* Pb4Cu2Se5 [P-3m1]: r2SCAN net magnetization 0.00 μB/atom
* Ba2NiTeO6 [P-3m1]: r2SCAN+U net magnetization 0.00 μB/atom
* Pt4InBi3 [P-6m2]: r2SCAN net magnetization 0.00 μB/atom
* BePO2N [P21]: r2SCAN net magnetization 0.00 μB/atom
* CsRbAl6Ge2Sb4 [C2/c]: HSE06 net magnetization 0.00 μB/atom
* lithium indium telluride (LiInTe2) [P-4m2]: r2SCAN+rVV10 net magnetization 0.00 μB/atom
* Nd14Bi6O15 [Amm2]: r2SCAN+rVV10 (remark: 4f moments left out) net magnetization 0.00 μB/atom
* Zr2PdPtSn2 [P-4m2]: r2SCAN net magnetization 0.00 μB/atom